First-principles data

| crystal | symmetry | system | observed | theory | remark | calculated bandgap [eV] |
|---|---|---|---|---|---|---|
| (10-10) Nb2V3Fe surface | P63/mmc, no. 194 | 12.9 Å film | - | HSE06 | - | 0.00 |
| Pd4Au3 | Immm | (001) surface, 9.9 Å film | - | r2SCAN | - | 0.00 |
| K2AgBr5 | I4mm, no. 107 | - | - | GW (G0W0@r²SCAN) | - | 0.96 |
| Ba2MnO4 | I4/mmm | (100) surface, 9.8 Å film | - | vdW-DF-cx | not the ground state | 0.00 |
| La2AuGe | P4/mmm | (110) surface, 10.3 Å film | - | BLYP | - | 0.00 |
| La2Y2Ge2O | I4/mmm | - | - | HSE06 | - | 0.00 |
| (001) AuZn surface | P213, no. 198 | 7.5 Å film | bulk AuZn (CsCl type, Pm-3m): band gap 0 eV (a metal, no gap) | HSE06 | - | 0.00 |
| (100) barium thioaluminate surface | P4/nbm, no. 125 | 11.5 Å film | bulk BaAl2S4 (cubic, Pa-3): band gap 4.1 eV | HISS+SOC | - | 4.93 |